Computed values

## Cs4B6Bi3Sb8 (F23)
HSE06 hybrid DFT results
formation energy per atom: -0.20 eV atom⁻¹

## Zr3YS6 (C2/m)
r2SCAN+rVV10 results
formation energy per atom: -2.00 eV atom⁻¹